DFT results

formula & symmetry & case & theory & remark & energy of substitution [eV] \\
\hline
Bi$_8$Te$_3$ & #12 & tin substituting for bismuth (SnBi) (site 4 of 4), substituted fraction x = 1/24 & HSE06 & doubtful: it includes the strain energy of another functional's geometry & 0.35 \\